Calculated properties

| Formula | System | Method | Remark | Result |
|---|---|---|---|---|
| α-quartz silicon dioxide | Cu$_{Si}$, charge -1, spin 1, about C2 symmetry, nucleus: Cu with 4 O at 1.81 to 1.82 Å, part of the defect and with the most spin | HSE | transition-metal guests' couplings missed their lab check; the orbital term is left out, and may be large | dipolar ⁶³Cu hyperfine coupling A$_{dip}$ (A∥ = A$_{iso}$ + 2A_dip) 49.4 MHz |
| amorphous InGaZnO4 | O atom (bonded to 2 Ga and 1 Zn; 3.67 Å from the defect) at an O vacancy holding one H (charge -1; as H on metal; the missing O was bonded to 2 Ga and 2 Zn; nearest metals Zn at 2.0 Å, Ga at 2.0 Å, Zn at 2.0 Å, Ga at 2.4 Å and Zn at 3.3 Å) | r²SCAN | such values missed their lab check; a learned potential made the glass; metals trap two of the electrons, and in HSE06 such forms are almost never as stable as charge +1 | ¹⁷O C_Q 4.60 MHz; EFG asymmetry parameter η 0.58 |
| CNCO* → CN* + CO* on Ru(10-15) | - | rev-vdW-DF2 | this method missed its lab check; no saddle was found on the path | barrier along the proposed path, relative to the adsorbed reactant 0.00 eV |